First-principles data

crystal & system & theory & remark & result \\
\hline
amorphous indium-gallium oxide (1:5 In:Ga) & O atom (bonded to 1 In and 2 Ga; 2.34 Å from the defect) at an O vacancy holding two H (charge +2; as one H on metal and a hydroxyl; the missing O was bonded to 1 In and 2 Ga; nearest metals Ga at 1.8 Å, Ga at 1.9 Å, In at 2.3 Å, Ga at 3.1 Å and Ga at 3.3 Å) & HSE06 on r2SCAN geometries & such values missed their lab check; a learned potential made the glass & ¹⁷O quadrupolar coupling constant C_Q 5.73 MHz \\
amorphous InGaZnO_x (In/Ga/Zn molar ratio 1/2/1) & O atom (of a hydroxyl; neighbours In at 2.17 Å (which has 6 O), In at 2.21 Å (6 O), In at 2.63 Å (5 O); H at 0.972 Å; 0.97 Å from the defect) at an O vacancy with two H 2.2 and 4.7 Å away (charge +2; as one H on metal and a hydroxyl; the missing O was bonded to 2 In, 1 Ga and 1 Zn; the metals nearest to the vacant site are Zn at 2.0 Å, Ga at 2.1 Å, In at 2.5 Å, In at 2.9 Å and Ga at 3.2 Å) & HSE06 on r2SCAN geometries & such values missed their lab check; a learned potential made the glass & ¹⁷O quadrupolar coupling constant C_Q -6.22 MHz; asymmetry parameter η of the electric field gradient tensor 0.22 \\
amorphous InGaZnO_x (In/Ga/Zn molar ratio 3/1/1) & O atom (bonded to 2 In, 1 Ga and 1 Zn; 3.06 Å from the defect) at an O vacancy holding one H (charge -1; as H on metal; the missing O was bonded to 2 In and 2 Zn; nearest metals Zn at 1.7 Å, In at 2.2 Å, Zn at 2.3 Å, In at 2.6 Å and Zn at 3.7 Å) & LAK on r2SCAN geometries & such values missed their lab check; a learned potential made the glass; it may ionize in a larger cell; metals trap two of the electrons, and in HSE06 such forms are almost never as stable as charge +1 & ¹⁷O quadrupolar coupling constant C_Q -1.04 MHz \\
amorphous indium-zinc oxide (5:1 In:Zn) & O atom (bonded to 3 In; 3.81 Å from the defect) at two interstitial H from a split H2 (charge 0; as one H on metal and a hydroxyl; the metals nearest to either H are In at 1.8 Å, Zn at 2.3 Å, Zn at 2.4 Å, In at 2.8 Å and In at 2.8 Å) & HSE06 on r2SCAN geometries & such values missed their lab check; a learned potential made the glass & ¹⁷O quadrupolar coupling constant C_Q 5.77 MHz \\